DFT results

Formula & Symmetry & Case & Theory & Result \\
\hline
SiGe7 & No. 35 & P on the Ge site (site 4 of 4), (110)-oriented, in-plane biaxial strain of -1%, 1 of 28 sites doped & DFT (PBEsol) & lattice constant a 7.913 Å; lattice constant b 8.041 Å; lattice constant c 5.595 Å; mean distance from the doped site to its 4 nearest neighbours 2.396 Å; change in volume per atom 0.127 % \\
NiB & Cmcm & - & DFT (PBE) & density of states within about 0.2 eV of the Fermi level 0.285 states/eV per atom; mean Fermi velocity 4.779 10⁵ m/s \\